Simulation summary

- BaHO2Sc (P4/mmm, No. 123): DD-r²SCANH with spin-orbit coupling minimum direct energy gap less the fundamental gap with the dielectric-dependent hybrid DD-r²SCANH 0.43 eV
- Ac2F2Ge (P-3m1, No. 164): DD-r²SCANH with spin-orbit coupling minimum direct energy gap less the fundamental gap with the dielectric-dependent hybrid DD-r²SCANH 0.15 eV
- HgSc2O4 (Fd-3m): DD-r²SCANH with spin-orbit coupling minimum direct energy gap less the fundamental gap with the dielectric-dependent hybrid DD-r²SCANH 0.00 eV
- NNbO (C2/m, No. 12): DD-r²SCANH with spin-orbit coupling minimum direct energy gap less the fundamental gap with the dielectric-dependent hybrid DD-r²SCANH 0.19 eV
- CaHI (P4/nmm, No. 129): DD-r²SCANH with spin-orbit coupling minimum direct energy gap less the fundamental gap with the dielectric-dependent hybrid DD-r²SCANH 0.40 eV
- anatase-type ZrO2 (I41/amd): DD-r²SCANH with spin-orbit coupling minimum direct energy gap less the fundamental gap with the dielectric-dependent hybrid DD-r²SCANH 0.22 eV
- CdLi2O4Si (I-42m, No. 121): DD-r²SCANH with spin-orbit coupling minimum direct energy gap less the fundamental gap with the dielectric-dependent hybrid DD-r²SCANH 0.75 eV
- NbO10PV2 (P4/n, No. 85): DD-r²SCANH with spin-orbit coupling minimum direct energy gap less the fundamental gap with the dielectric-dependent hybrid DD-r²SCANH 0.00 eV
- C4N3Na (P-1, No. 2): DD-r²SCANH minimum direct energy gap less the fundamental gap with the dielectric-dependent hybrid DD-r²SCANH 0.03 eV
- O8SiZr3 (I-42m, No. 121): DD-r²SCANH with spin-orbit coupling minimum direct energy gap less the fundamental gap with the dielectric-dependent hybrid DD-r²SCANH 0.19 eV
- Hg2TeO3 (Pma2): DD-r²SCANH with spin-orbit coupling minimum direct energy gap less the fundamental gap with the dielectric-dependent hybrid DD-r²SCANH 0.18 eV
- BiBrO2Sr (Cmcm, No. 63): DD-r²SCANH with spin-orbit coupling minimum direct energy gap less the fundamental gap with the dielectric-dependent hybrid DD-r²SCANH 0.17 eV
- Li5ReO6 (C2/m): DD-r²SCANH with spin-orbit coupling minimum direct energy gap less the fundamental gap with the dielectric-dependent hybrid DD-r²SCANH 0.09 eV
- α-BrNTi: DD-r²SCANH with spin-orbit coupling minimum direct energy gap less the fundamental gap with the dielectric-dependent hybrid DD-r²SCANH 0.00 eV
- ClO3Rb (R3m, No. 160): DD-r²SCANH with spin-orbit coupling minimum direct energy gap less the fundamental gap with the dielectric-dependent hybrid DD-r²SCANH 0.00 eV
- CaAg2Cl4 (Cmmm): DD-r²SCANH with spin-orbit coupling minimum direct energy gap less the fundamental gap with the dielectric-dependent hybrid DD-r²SCANH 0.02 eV